First-principles data

[r2SCAN] intermetallic Ti4Zn (I4/mmm, #139), Nb(Ti) center (next to 12 Ti), sublattice concentration 1/20: DOS within ~0.4 eV of EF = 1.139 states/eV per atom
[v2-sregTM] indium gallium aluminum arsenide InGa2AlAs4 (C2/m, #12), Al(Ga)⁰ center, supercell size: 32 atoms: DOS within ~0.4 eV of EF = 0.356 states/eV per atom